DFT results

At the HSE06 hybrid DFT level, AgAlTe2 (P-4m2) shows a Hill-averaged shear modulus G_H of 17.34 GPa, a Young's modulus (Voigt–Reuss–Hill average) of 46.21 GPa, an elastic constant C11 of 76.75 GPa, an elastic constant C12 of 23.27 GPa, an elastic constant C13 of 37.62 GPa and an elastic constant C33 of 63.57 GPa.
At the PET-OMat-S (machine-learned potential) level, Co6Ti5Sc (Immm, no. 71) shows a Hill-averaged shear modulus G_H of 60.40 GPa, a Young's modulus (Voigt–Reuss–Hill average) of 158.5 GPa, a Poisson's ratio (Hill) of 0.313, a polycrystalline longitudinal sound velocity of 5.837 km/s, a transverse sound velocity v_t of the polycrystalline aggregate of 3.048 km/s and an elastic Debye temperature θ_D of 425.5 K.
According to PET-OMAD-S (machine-learned potential), Ti4Ir3 (P63/m) has a Hill-averaged shear modulus G_H of 67.86 GPa, a Young's modulus (Voigt–Reuss–Hill average) of 181.9 GPa, an elastic constant C11 of 276.1 GPa, an elastic constant C12 of 128.8 GPa, an elastic constant C13 of 145.1 GPa and an elastic constant C33 of 334.6 GPa.
At the MACE-MPA-0 (machine-learned potential) level, Sc2MgGeO6 (R3, no. 146) shows a Hill-averaged shear modulus G_H of 85.43 GPa, a Young's modulus (Voigt–Reuss–Hill average) of 216.3 GPa, an elastic constant C11 of 294.9 GPa, an elastic constant C12 of 125.0 GPa, an elastic constant C13 of 81.76 GPa and an elastic constant C33 of 238.4 GPa.
According to DFT (PBEsol), Sn2CdPbSe2S2 (C2/m, no. 12) has a Hill-averaged shear modulus G_H of 24.99 GPa, a Young's modulus (Voigt–Reuss–Hill average) of 65.73 GPa, a maximum zone-centre phonon frequency ω_max of the modelled cell of 217.0 cm⁻¹, a Poisson's ratio (Hill) of 0.315, a polycrystalline longitudinal sound velocity of 3.760 km/s and a transverse sound velocity v_t of the polycrystalline aggregate of 1.953 km/s.
According to PET-OMat-S (machine-learned potential), ZnRu5Ta4 (P4/mmm, no. 123) has a Hill-averaged shear modulus G_H of 63.13 GPa, a Young's modulus (Voigt–Reuss–Hill average) of 172.9 GPa, an elastic constant C11 of 266.2 GPa, an elastic constant C12 of 209.0 GPa, an elastic constant C13 of 183.9 GPa and an elastic constant C33 of 299.4 GPa.
At the PET-MAD-S 1.6 (machine-learned potential) level, Ta4GaTeSe3S4 (R3m) shows a Hill-averaged shear modulus G_H of 27.10 GPa, a Young's modulus (Voigt–Reuss–Hill average) of 71.13 GPa, a maximum zone-centre phonon frequency ω_max of the modelled cell of 376.9 cm⁻¹, a Poisson's ratio (Hill) of 0.312, a polycrystalline longitudinal sound velocity of 3.660 km/s and a transverse sound velocity v_t of the polycrystalline aggregate of 1.911 km/s.
At the DFT (PBEsol) level, Ca6AuSb2 (P-62m) shows a Hill-averaged shear modulus G_H of 24.90 GPa, a Young's modulus (Voigt–Reuss–Hill average) of 61.80 GPa, an elastic constant C11 of 70.92 GPa, an elastic constant C12 of 24.83 GPa, an elastic constant C13 of 25.55 GPa and an elastic constant C33 of 64.44 GPa.
According to EAM (force field), Pd5Au2Cu (I4/mmm) has a Hill-averaged shear modulus G_H of 43.53 GPa, a Young's modulus (Voigt–Reuss–Hill average) of 120.6 GPa, an elastic constant C11 of 248.0 GPa, an elastic constant C12 of 119.0 GPa, an elastic constant C13 of 160.1 GPa and an elastic constant C33 of 208.9 GPa.
At the DFT (PBEsol) level, MgBi4O8 (P-1) shows a Hill-averaged shear modulus G_H of 41.79 GPa, a Young's modulus (Voigt–Reuss–Hill average) of 108.1 GPa and a Poisson's ratio (Hill) of 0.293.
According to MACE-MPA-0 (machine-learned potential), LaAg2Al2 (I4/mmm) has a Hill-averaged shear modulus G_H of 25.87 GPa, a Young's modulus (Voigt–Reuss–Hill average) of 69.09 GPa, an elastic constant C11 of 111.5 GPa, an elastic constant C12 of 41.24 GPa, an elastic constant C13 of 61.37 GPa and an elastic constant C33 of 80.52 GPa.
According to MACE-MPA-0 (machine-learned potential), InZn3Ag3 (P6_3/m, no. 176) has a Hill-averaged shear modulus G_H of 18.82 GPa, a Young's modulus (Voigt–Reuss–Hill average) of 52.08 GPa, an elastic constant C11 of 94.59 GPa, an elastic constant C12 of 63.10 GPa, an elastic constant C13 of 62.78 GPa and an elastic constant C33 of 106.9 GPa.